Computed values

At the optB88-vdW//rev-vdW-DF2 level, the reaction Ru(EtCp)(dmpd)* → Ru(EtCp)* + dmpd* on Ru(10-11) (dmpd: 2,4-dimethylpentadienyl) (remark: this method puts whole depositions too far uphill) shows a reaction energy for separately adsorbed reactants and products of -3.33 eV.